DFT results

Task: estimate the HISS result for monoclinic ordered Ga0.75Al0.25Sb0.75As0.25 (space group Cm, monoclinic).
Answer: bulk modulus B 64 GPa

Task: estimate the r2SCAN+SOC result for BaAuZn2Ga (space group Imm2) (at 2 GPa).
Answer: electronic DOS in a window of about ±0.2 eV centered on the Fermi energy 0.477 states/eV per atom

Q: What does SOGGA11 give for Cu6AsN (space group Fm-3m)?
A: The m_h* (harmonic average over directions) is 0.300 m_e and the frequency of the highest optical mode at Γ in the computed cell is 594.0 1/cm.

Task: estimate the GFN1-xTB (tight binding) result for 6H-SiC (space group P63mc) (+0.5% biaxial strain in the (10-10) plane).
Answer: strain energy per atom 0.790 meV/atom and direction-averaged in-plane stress σ_ip (positive for tension) 2.237 GPa

Task: estimate the HSE06 result for tetragonal Ca2AgInTe4 (space group I-42m, tetragonal).
Answer: atomic volume 39.4 A^3/atom

Q: What does r2SCAN give for orthorhombic AlBP2 (space group Pmc21, orthorhombic)?
A: The theoretical density is 2.620 g/cm³, the average nearest-neighbor distance is 2.086 angstrom, the cell parameter a is 3.474 angstrom, the cell parameter along the b axis is 6.235 angstrom, the length of lattice vector c is 5.837 angstrom and the average Al-site bond length (4 nearest neighbors) is 2.334 angstrom.

In the lab, unstrained Ti2Pd (C11b, I4/mmm) shows a = 3.09, c = 10.04 Å.
Task: estimate the r2SCAN result for MoSi2-type Ti2Pd (-0.75% uniaxial strain along [100]).
Answer: length of lattice vector c 9.970 angstrom, theoretical density 7.041 g/cm³, average nearest-neighbor distance 2.731 angstrom, min. Pd–1NN distance 2.731 angstrom, longest Pd bond length in the first coordination shell 2.731 angstrom and mean transverse strain ε_trans 0.272 %

Q: What does EAM (force field) give for orthorhombic Ni2CuAl3 (space group Cmmm, orthorhombic) (at 20 GPa)?
A: The softest optical mode frequency at q = 0 (negative if unstable) is 52.80 1/cm.

Q: What does HSE06 give for monoclinic Na2LaBiS4 (space group P2/m, monoclinic) (+0.5% uniaxial strain along [100])?
A: The computed band-gap energy is 2.58 eV.

Task: estimate the SevenNet-0 (machine-learned potential) result for orthorhombic VCr3W2 (space group Amm2, orthorhombic).
Answer: atomic volume 13.4 A^3/atom

Task: estimate the HSE06 result for orthorhombic ZrIrPtAu (space group Pmmm, orthorhombic) (remark: without LO-TO splitting).
Answer: highest phonon wavenumber at q = 0 (without LO–TO splitting) 186 1/cm

Q: What does HSE06 give for tetragonal Ag3Pd (space group I4/mmm, tetragonal) (on the lattice of Ag3Cu)?
A: The computed band-gap energy is 0.00 eV.

Q: What does PBEsol give for orthorhombic indium monosulfide (InS) (space group Pnnm, orthorhombic) (-4.5% biaxial strain in the (010) plane, other dimensions held)?
A: The total (electronic + ionic) dielectric constant is 23.8.

Q: What does HSE06 give for SrYAgSeTe2 (space group Cmcm)?
A: The atomic volume is 28.9 A^3/atom.

Task: estimate the r2SCAN result for tetragonal BaMgAl (space group I4/mmm, tetragonal) (-1% uniaxial strain along [110]) (remark: without LO-TO splitting).
Answer: highest phonon wavenumber at q = 0 (without LO–TO splitting) 295 1/cm

Task: estimate the PBEsol result for orthorhombic Ta6Cu3Ag (space group Amm2, orthorhombic).
Answer: softest optical mode frequency at q = 0 (negative if unstable) 62.41 1/cm